First-principles data

formula & case & theory & remark & result \\
\hline
(100) facet of δ-ZnCl2 & reaction Zn* + Cl* + HCOOH(g) → Zn(HCOO)* + HCl(g) at a top Zn atom (originally bonded to 4 Cl), 1.82 nm² surface cell & HSE06-D3(BJ)//r2SCAN+rVV10 & not checked against measurements & reaction energy of the ligand's uptake 0.27 eV \\
H-terminated Si(001)-(2×1) & reaction GeH4(g) + H* → GeH3* + H2(g) (exchange with a surface group; the molecule's Ge atom gives one of its own H atoms to the leaving group, and takes the surface's) at a surface Si atom, 2.36 nm² surface cell & transition-state theory on HSE06-D3(BJ)//r2SCAN+rVV10 & not checked against measurements & common logarithm of the barrier-crossing frequency per free site, in s⁻¹, from the gas at 1 Torr and 400 °C -9.1; common logarithm of the barrier-crossing frequency per free site, in s⁻¹, from the gas at 1 Torr and 600 °C -5.8; common logarithm of the barrier-crossing frequency per free site, in s⁻¹, from the gas at 1 Torr and 800 °C -3.7; common logarithm of the barrier-crossing frequency per free site, in s⁻¹, from the gas at 1 Torr and 1000 °C -2.2; log k (base 10, s⁻¹) referenced to the adsorbed state, T = 400 °C -2.0; log k (base 10, s⁻¹) referenced to the adsorbed state, T = 600 °C 1.6 \\
the gas-phase dissociative ionization e⁻ + (SiMeCl2)2 → CH3SiCl2SiCl2⁺ + CH3 + 2 e⁻ & parent molecule: 1,1,2,2-tetrachloro-1,2-dimethyldisilane & r2SCAN-D4//ωB97X-D3(BJ) & not checked against measurements & thermochemical threshold at 0 K 10.86 eV \\
polar orthorhombic (Pca21) ZrO2 with Mg on 3.12% of the cation sites and compensating vacancies on 1.56% of the O sites & +3% biaxial strain relative to the polar phase's (111) plane, lowest-energy orientation for this phase, one Zr31MgO63 SQS cell & DFT (LDA) & not checked against measurements; the best-oriented polar phase is strongly distorted & shortest pseudocubic lattice parameter 5.079 Å; intermediate pseudocubic lattice parameter 5.088 Å; length of the longest pseudocubic cell edge 5.228 Å \\